Calculated properties

According to r2SCAN, Ti7NbS8 (P-6m2, hexagonal) has a density of states within about 0.4 eV of the Fermi level of 0.374 states/eV per atom.
According to Stillinger-Weber (force field), ordered ZnS0.75Te0.125Se0.125 (Pm, monoclinic) has a bulk modulus of 80 GPa.
According to PBEsol, Ni3SbI3 (Pm, monoclinic) (remark: without LO-TO splitting) has a top optical phonon of 239 cm⁻¹.
According to GAM, NiRh3Co4 (P4mm, tetragonal) has a calculated band gap of 0.00 eV.
At the PBEsol level, MgIr2O6 (P42/mnm, tetragonal) shows an energy of formation of -1.30 eV per atom.
According to r2SCAN, ordered Sr0.5Ca0.5F2 (P4/mmm, tetragonal) (-1% biaxial strain in the (001) plane) (remark: doubtful) has a hole mass (harmonic mean over directions) of 2.332 m_e.
At the r2SCAN level, Sc2GeO4 (R-3m, rhombohedral) shows a volume of 13.2 Å³ per atom.
According to r2SCAN, WCu8 (I4/mmm, tetragonal) (on the lattice of WNi8) has a bulk modulus of 280 GPa.
At the r2SCAN level, AsTlF6 (R-3, rhombohedral) shows an energy of formation of -2.00 eV per atom.
According to PBEsol, Au4Cu3Zn (I4/mmm, tetragonal) (remark: doubtful) has a lattice constant a of 4.057 Å.
According to HSE06, Hf3Zr2VN6 (P3m1, trigonal) (+2% biaxial strain in the (0001) plane) has a volume of 11.5 Å³ per atom.
According to TASK, Y2SnTe4 (Cm, monoclinic) (remark: doubtful) has a mean electron mass of 0.44 electron masses.